Simulation summary

According to DFT-r2SCAN, the niobium chromium phosphide NbCr2P (Cmcm, No. 63) has a σ_abs/V for a small spherical nanoparticle in water at λ = 400–700 nm of 12 μm²/μm³ and a σ_abs/V for a small spherical nanoparticle in water at λ = 700–1350 nm of 4.5 μm²/μm³.